{"compound": "Ru3Pd3Al5In", "space_group": "Cmm2", "method": "MS-PBEl", "remark": "doubtful: it includes the strain energy of another functional's geometry", "formation energy [eV per atom]": -0.80}
{"compound": "Mg2Zn5S7", "space_group": "R3m", "method": "DFT-PBEsol", "formation energy [eV per atom]": -0.99}
{"compound": "T′-lanthanum cuprate", "space_group": "I4/mmm", "method": "DFT-r2SCAN", "formation energy [eV per atom]": -2.93}
{"compound": "Ba2HfSTe2Se", "space_group": "Immm", "method": "DFT-HSE06", "remark": "doubtful: it includes the strain energy of another functional's geometry", "formation energy [eV per atom]": -1.88}
{"compound": "Mn3SeO8", "space_group": "P2", "method": "DFT-r2SCAN", "remark": "not the ground state", "formation energy [eV per atom]": -1.59}
{"compound": "ZnBi2S4", "space_group": "P-3m1", "method": "vdW-DF", "remark": "doubtful: it includes the strain energy of another functional's geometry", "formation energy [eV per atom]": -0.44}
{"compound": "BaCaIr3Rh", "space_group": "R-3m", "method": "PET-MAD-S 1.6 (machine-learned potential)", "formation energy [eV per atom]": -0.29}
{"compound": "Zn2Pb5S5Se2", "space_group": "Cm", "method": "SCAN", "remark": "doubtful: it includes the strain energy of another functional's geometry", "formation energy [eV per atom]": -0.62}
{"compound": "Ru2CuAl", "space_group": "P4/mmm", "method": "DFT-HSE06", "remark": "doubtful: it includes the strain energy of another functional's geometry", "formation energy [eV per atom]": -0.17}
{"compound": "Pb6Se5Te", "space_group": "P-3m1", "method": "MS2", "formation energy [eV per atom]": -0.51}
{"compound": "TaMoNiAl9", "space_group": "R3", "method": "rMS-RPBEl", "remark": "doubtful: it includes the strain energy of another functional's geometry", "formation energy [eV per atom]": -0.20}
{"compound": "ordered Mg0.4Zn0.6S0.4Te0.6", "space_group": "R3m", "method": "WC", "remark": "doubtful: it includes the strain energy of another functional's geometry", "formation energy [eV per atom]": -0.64}
{"compound": "LaY2O4", "space_group": "Cmcm", "method": "vdW-DF-cx", "remark": "doubtful: it includes the strain energy of another functional's geometry", "formation energy [eV per atom]": -3.57}
{"compound": "Mo3S4Te2", "space_group": "P3m1", "method": "SCAN+rVV10", "formation energy [eV per atom]": -0.69}
{"compound": "HfPdAuAl", "space_group": "F-43m", "method": "DFT-r2SCAN", "formation energy [eV per atom]": -0.69}
{"compound": "CaMg2Hf9N3", "space_group": "P-3m1", "method": "SCAN", "remark": "doubtful: it includes the strain energy of another functional's geometry", "formation energy [eV per atom]": -0.61}